Calculated properties

WReCo$_2$Si$_2$ (Imm2)
functional: r²SCAN
shear modulus G: 183.1 GPa
Young's modulus of elasticity: 460 GPa

KIr$_2$Sb$_2$ (I4/mmm)
functional: r²SCAN
shear modulus G: 27 GPa
Young's modulus of elasticity: 68 GPa

TiFeGe (Pnma), no spin
functional: r²SCAN
shear modulus G: 83 GPa
Young's modulus of elasticity: 215 GPa

Pr$_2$Lu$_3$Au$_4$ (P6$_3$/mcm)
functional: r²SCAN
shear modulus G: 12 GPa
Young's modulus of elasticity: 34 GPa

MnCo$_3$ (Fm-3m)
functional: r²SCAN
shear modulus G: 101 GPa
Young's modulus of elasticity: 256 GPa

rock-salt praseodymium nitride (Fm-3m)
functional: GGA-PBE
shear modulus G: 91 GPa
Young's modulus of elasticity: 223 GPa

LiMg$_2$Ga (Fm-3m)
functional: GGA-PBE
shear modulus G: 22 GPa
Young's modulus of elasticity: 55 GPa

ScIr$_2$Sn$_2$ (P-3m1)
functional: r²SCAN
shear modulus G: 63 GPa
Young's modulus of elasticity: 166 GPa

VF2 (P42/mnm)
functional: GGA-PBE
shear modulus G: 25 GPa
Young's modulus of elasticity: 69 GPa

Pd$_2$In$_3$ (P-3m1)
functional: r²SCAN
shear modulus G: 44 GPa
Young's modulus of elasticity: 115 GPa

HoPt$_2$Ge (P6$_3$/mmc)
functional: GGA-PBE
shear modulus G: 50.2 GPa
Young's modulus of elasticity: 134 GPa

potassium hexafluoropalladate(IV) (P-3m1)
functional: r²SCAN
shear modulus G: 16 GPa
Young's modulus of elasticity: 41 GPa

Ta3MoB4 (Pmm2)
functional: r²SCAN
shear modulus G: 217.3 GPa
Young's modulus of elasticity: 527 GPa

Cs2ReSe4 (Pnma)
functional: r2SCAN+rVV10
shear modulus G: 8 GPa
Young's modulus of elasticity: 22 GPa

Zr$_2$TaB$_6$ (P6/mmm)
functional: r²SCAN
shear modulus G: 224.6 GPa
Young's modulus of elasticity: 526 GPa

palladium dioxide (Pnma)
functional: GGA-PBE
shear modulus G: 59 GPa
Young's modulus of elasticity: 152 GPa

GdCr2B6 (Immm)
functional: r²SCAN
shear modulus G: 191 GPa
Young's modulus of elasticity: 452 GPa

Er3Pd4Sn4 (Immm)
functional: GGA-PBE
shear modulus G: 33.7 GPa
Young's modulus of elasticity: 91 GPa

Pb$_3$Ta$_4$O$_{13}$ (R3m)
functional: r²SCAN
shear modulus G: 81 GPa
Young's modulus of elasticity: 200 GPa

Li$_4$RhAlGe$_2$ (P-4m2)
functional: r²SCAN
shear modulus G: 45 GPa
Young's modulus of elasticity: 111 GPa

ZrNiBC (P4/nmm)
functional: r²SCAN
shear modulus G: 121 GPa
Young's modulus of elasticity: 307 GPa

A15 V$_3$Ni, no spin
functional: r²SCAN
shear modulus G: 103 GPa
Young's modulus of elasticity: 268 GPa

Li4CaEuPb2 (P4/mmm)
functional: r²SCAN
shear modulus G: 25.7 GPa
Young's modulus of elasticity: 61 GPa

V4Cr3Sn (Im-3m)
functional: GGA-PBE
shear modulus G: 90 GPa
Young's modulus of elasticity: 235 GPa